First-principles data

r²SCAN gives Ce3Rh2Ge2 [Pbcm] an electrons per atom (filled shells, Ge 4s) of 1.3, a band centre from the Fermi level (filled shells, Ge 4s) of -8.68 eV, an electrons per atom (filled shells, Ge 4p) of 2.8 and a band centre from the Fermi level (filled shells, Ge 4p) of -2.48 eV.

r²SCAN gives FePt3Zn [C2/c] an electrons per atom (filled shells, Fe 3d) of 6.4, a band centre from the Fermi level (filled shells, Fe 3d) of -3.83 eV, an electrons per atom (filled shells, Pt 5d) of 9.1, a band centre from the Fermi level (filled shells, Pt 5d) of -3.42 eV, an electrons per atom (filled shells, Zn 3d) of 10 and a band centre from the Fermi level (filled shells, Zn 3d) of -7.35 eV.

r²SCAN+rVV10 predicts that Na3Pb2NbSe6 [C2/m] has an electrons per atom (filled shells, Pb 6s) of 1.9, a band centre from the valence band top (filled shells, Pb 6s) of -7.38 eV, an electrons per atom (filled shells, Pb 6p) of 1.7, an electrons per atom (filled shells, Nb 4d) of 3.8, an electrons per atom (filled shells, Se 4p) of 4.7 and a band centre from the valence band top (filled shells, Se 4p) of -2.59 eV.

r²SCAN gives TiTa14Nb [Cmmm] an electrons per atom (filled shells, Ti 3d) of 2.8, a band centre from the Fermi level (filled shells, Ti 3d) of -1.27 eV, an electrons per atom (filled shells, Ta 5d) of 4.0, a band centre from the Fermi level (filled shells, Ta 5d) of -1.70 eV, an electrons per atom (filled shells, Nb 4d) of 4.4 and a band centre from the Fermi level (filled shells, Nb 4d) of -1.66 eV.

r²SCAN gives Sr2CmSbO6 [P2_1/c] an electrons per atom (filled shells, Cm 6d) of 1.3, a band centre from the valence band top (filled shells, Cm 6d) of -3.41 eV, an electrons per atom (filled shells, Cm 5f) of 7.1, a band centre from the valence band top (filled shells, Cm 5f) of -0.92 eV, an electrons per atom (filled shells, Sb 5s) of 0.7 and a band centre from the valence band top (filled shells, Sb 5s) of -8.27 eV.

r²SCAN predicts that Y2CoCuC [P4/mmm] has an electrons per atom (filled shells, Y 4d) of 2.1, a band centre from the Fermi level (filled shells, Y 4d) of -2.31 eV, an electrons per atom (filled shells, Co 3d) of 7.7, a band centre from the Fermi level (filled shells, Co 3d) of -2.28 eV, an electrons per atom (filled shells, Cu 3d) of 9.7 and a band centre from the Fermi level (filled shells, Cu 3d) of -2.95 eV.

r²SCAN+rVV10 predicts that Cs3BaCd2Cl9 [P-3m1] has an electrons per atom (filled shells, Cl 3p) of 5.8 and a band centre from the valence band top (filled shells, Cl 3p) of -1.01 eV.

r²SCAN gives Ni2CuSi4 [R-3m] an electrons per atom (filled shells, Ni 3d) of 8.9, a band centre from the Fermi level (filled shells, Ni 3d) of -3.39 eV, an electrons per atom (filled shells, Cu 3d) of 9.7, a band centre from the Fermi level (filled shells, Cu 3d) of -3.62 eV, an electrons per atom (filled shells, Si 3p) of 2.9 and a band centre from the Fermi level (filled shells, Si 3p) of -4.49 eV.

r²SCAN+rVV10 predicts that Rb4Np3PuS8 [R-3m] has an electrons per atom (filled shells, Pu 5f) of 5.3, a band centre from the valence band top (filled shells, Pu 5f) of -0.86 eV, an electrons per atom (filled shells, S 3p) of 4.8 and a band centre from the valence band top (filled shells, S 3p) of -3.10 eV.

r²SCAN gives ScHf2Ti3N6 [C2/m] an electrons per atom (filled shells, N 2p) of 4.2 and a band centre from the Fermi level (filled shells, N 2p) of -5.36 eV.

r²SCAN+rVV10 predicts that La3PtNTe [P2_1/m] has an electrons per atom (filled shells, N 2p) of 3.8, a band centre from the Fermi level (filled shells, N 2p) of -2.58 eV, an electrons per atom (filled shells, Te 5s) of 1.7, a band centre from the Fermi level (filled shells, Te 5s) of -11.53 eV, an electrons per atom (filled shells, Te 5p) of 4.6 and a band centre from the Fermi level (filled shells, Te 5p) of -3.18 eV.

r²SCAN gives K3TlSc2O6 [C2/m] an electrons per atom (filled shells, K 3p) of 6.0, a band centre from the valence band top (filled shells, K 3p) of -12.29 eV, an electrons per atom (filled shells, Tl 6s) of 0.9, a band centre from the valence band top (filled shells, Tl 6s) of -5.03 eV, an electrons per atom (filled shells, Tl 6p) of 0.7 and a band centre from the valence band top (filled shells, Tl 6p) of -2.41 eV.

r²SCAN gives SrMgAu2 [Pnma] an electrons per atom (filled shells, Au 5d) of 9.8 and a band centre from the Fermi level (filled shells, Au 5d) of -4.81 eV.

r²SCAN+U predicts that CuCoGaO4 [Imma] has an electrons per atom (filled shells, Ga 4p) of 0.7, a band centre from the valence band top (filled shells, Ga 4p) of -4.64 eV, an electrons per atom (filled shells, O 2p) of 5.0 and a band centre from the valence band top (filled shells, O 2p) of -3.52 eV.

r²SCAN gives Mg6Pt2Au [Immm] an electrons per atom (filled shells, Pt 5d) of 9.6, a band centre from the Fermi level (filled shells, Pt 5d) of -3.30 eV, an electrons per atom (filled shells, Au 5d) of 9.9 and a band centre from the Fermi level (filled shells, Au 5d) of -5.27 eV.

r²SCAN predicts that HfFeRuAl [F-43m] has an electrons per atom (filled shells, Al 3p) of 2.3 and a band centre from the Fermi level (filled shells, Al 3p) of -3.29 eV.

r²SCAN gives Mg4Pt5Sb4 [R3m] an electrons per atom (filled shells, Pt 5d) of 9.3, a band centre from the Fermi level (filled shells, Pt 5d) of -3.63 eV, an electrons per atom (filled shells, Sb 5s) of 1.7, a band centre from the Fermi level (filled shells, Sb 5s) of -9.96 eV, an electrons per atom (filled shells, Sb 5p) of 3.8 and a band centre from the Fermi level (filled shells, Sb 5p) of -4.00 eV.

r²SCAN gives Sr2Cu3O5 [Cmmm] an electrons per atom (filled shells, Cu 3d) of 9.3, a band centre from the valence band top (filled shells, Cu 3d) of -2.86 eV, an electrons per atom (filled shells, O 2p) of 5.2 and a band centre from the valence band top (filled shells, O 2p) of -3.20 eV.

r²SCAN+U gives CaAg2CuF6 [P2_1/c] an electrons per atom (filled shells, Ag 4d) of 10, a band centre from the valence band top (filled shells, Ag 4d) of -0.70 eV, an electrons per atom (filled shells, Cu 3d) of 9.1, a band centre from the valence band top (filled shells, Cu 3d) of -3.50 eV, an electrons per atom (filled shells, F 2p) of 5.7 and a band centre from the valence band top (filled shells, F 2p) of -3.65 eV.

r²SCAN predicts that Cu4AuZn3 [Pmma] has an electrons per atom (filled shells, Cu 3d) of 9.8, a band centre from the Fermi level (filled shells, Cu 3d) of -3.17 eV, an electrons per atom (filled shells, Au 5d) of 9.8, a band centre from the Fermi level (filled shells, Au 5d) of -5.24 eV, an electrons per atom (filled shells, Zn 3d) of 10 and a band centre from the Fermi level (filled shells, Zn 3d) of -7.75 eV.

r²SCAN gives Pb2MoO5 [C2/m] an electrons per atom (filled shells, Pb 6s) of 1.8, a band centre from the valence band top (filled shells, Pb 6s) of -5.35 eV, an electrons per atom (filled shells, Pb 6p) of 0.9, a band centre from the valence band top (filled shells, Pb 6p) of -2.73 eV, an electrons per atom (filled shells, Mo 4d) of 3.5 and a band centre from the valence band top (filled shells, Mo 4d) of -4.39 eV.

r²SCAN+rVV10 gives Ac2HgS4 [C2/m] an electrons per atom (filled shells, Hg 5d) of 9.9, a band centre from the valence band top (filled shells, Hg 5d) of -6.37 eV, an electrons per atom (filled shells, Ac 6d) of 1.7, an electrons per atom (filled shells, Ac 5f) of 0.5, a band centre from the valence band top (filled shells, Ac 5f) of -1.93 eV and an electrons per atom (filled shells, S 3p) of 4.7.

r²SCAN gives ScAgGa [Imm2] an electrons per atom (filled shells, Ga 4p) of 2.8 and a band centre from the Fermi level (filled shells, Ga 4p) of -2.60 eV.

r²SCAN+rVV10 gives AsS5F [P1] an electrons per atom (filled shells, F 2p) of 5.4 and a band centre from the valence band top (filled shells, F 2p) of -5.93 eV.

r²SCAN+rVV10 predicts that YSe2Cl2 [C2/m] has an electrons per atom (filled shells, Y 4d) of 1.7, an electrons per atom (filled shells, Se 4p) of 4.2, a band centre from the valence band top (filled shells, Se 4p) of -2.62 eV, an electrons per atom (filled shells, Cl 3p) of 5.4 and a band centre from the valence band top (filled shells, Cl 3p) of -2.75 eV.

r²SCAN gives La2Pd9In [Cmmm] an electrons per atom (filled shells, La 5d) of 1.8, a band centre from the Fermi level (filled shells, La 5d) of -2.74 eV, an electrons per atom (filled shells, La 4f) of 0.2, a band centre from the Fermi level (filled shells, La 4f) of -2.13 eV, an electrons per atom (filled shells, Pd 4d) of 9.3 and a band centre from the Fermi level (filled shells, Pd 4d) of -2.67 eV.

r²SCAN+U predicts that Ba2BiCu3O6 [P4/mmm] has an electrons per atom (filled shells, Cu 3d) of 9.4, a band centre from the valence band top (filled shells, Cu 3d) of -3.52 eV, an electrons per atom (filled shells, O 2p) of 5.2 and a band centre from the valence band top (filled shells, O 2p) of -2.72 eV.

r²SCAN gives SrZn5 [Pnma] an electrons per atom (filled shells, Zn 3d) of 10 and a band centre from the Fermi level (filled shells, Zn 3d) of -7.51 eV.

r²SCAN predicts that MgTiNi2Sn2 [R3m] has an electrons per atom (filled shells, Ti 3d) of 2.8, a band centre from the Fermi level (filled shells, Ti 3d) of -1.58 eV, an electrons per atom (filled shells, Ni 3d) of 8.9, a band centre from the Fermi level (filled shells, Ni 3d) of -1.95 eV, an electrons per atom (filled shells, Sn 5s) of 1.5 and a band centre from the Fermi level (filled shells, Sn 5s) of -7.54 eV.

r²SCAN predicts that Mn2NiRh5 [Pbam] has an electrons per atom (filled shells, Mn 3d) of 5.5, a band centre from the Fermi level (filled shells, Mn 3d) of -2.77 eV, an electrons per atom (filled shells, Ni 3d) of 8.8, a band centre from the Fermi level (filled shells, Ni 3d) of -1.73 eV, an electrons per atom (filled shells, Rh 4d) of 8.3 and a band centre from the Fermi level (filled shells, Rh 4d) of -2.83 eV.

r²SCAN+rVV10 gives AlH2P3O10·2H2O [P2/c] an electrons per atom (filled shells, Al 3p) of 0.8, a band centre from the valence band top (filled shells, Al 3p) of -5.32 eV, an electrons per atom (filled shells, H 1s) of 0.4, a band centre from the valence band top (filled shells, H 1s) of -6.50 eV, an electrons per atom (filled shells, P 3p) of 1.1 and a band centre from the valence band top (filled shells, P 3p) of -5.58 eV.

r²SCAN+rVV10 predicts that C12H12FeN10O2 [P21/c] has an electrons per atom (filled shells, Fe 3d) of 6.5, a band centre from the valence band top (filled shells, Fe 3d) of -0.77 eV, an electrons per atom (filled shells, C 2p) of 2.5, a band centre from the valence band top (filled shells, C 2p) of -6.21 eV, an electrons per atom (filled shells, O 2p) of 5.0 and a band centre from the valence band top (filled shells, O 2p) of -6.13 eV.